With PET-OMat-S (machine-learned potential), we obtain for Na3VO4 (P-43m) a volume of 15 Å³/atom.

Calculations on NiPt2YB (P4/mmm) with PET-OMat-S (machine-learned potential) yield a volume of 15 Å³/atom.

With DFT (r2SCAN), we obtain for RbLiWO4 (I-4) (-2.4% uniaxial strain along [001]) an energy relative to the unstrained cell of 0.840 meV/atom and a uniaxial stress, positive in tension of -0.642 GPa.

Calculations on AuMnSc2C (P4/mmm) with AM05 (remark: not the ground state) yield a calculated band gap of 0.0 eV.